Compound, Space group, Theory, Remark, me* [m_0]
monoclinic Cu2MgSeSiTe3, #8, DFT (LDA), doubtful, 0.11
rhombohedral Cd3S4SeZn2, #160, DFT (LDA), -, 0.12
tetragonal lithium beryllium tin selenide (Li2BeSnSe4), #82, DFT (LDA), -, 0.27
hexagonal rubidium silver telluride (RbAgTe), #194, DFT-r2SCAN, -, 0.11